Within LDA, chromium disulfide (CrS2) (Fd-3m, no. 227) (started as Fd-3m) is found to have a near-Fermi-level density of states (DOS, window half-width ≈ 0.4 eV) of 0.681 states/eV per atom, a spin polarization ratio near the Fermi energy of 74.05 %, a maximum spin magnetic moment on a single atom of 2.376 Bohr magnetons and a relative energy (octahedral 1T polymorph taken as zero) of 36.44 meV atom⁻¹. Al7Pd3 (Im-3m, no. 229) was studied in PBE (remark: doubtful), where its near-Fermi-level density of states (DOS, window half-width ≈ 0.4 eV) equals 0.247 states/eV per atom.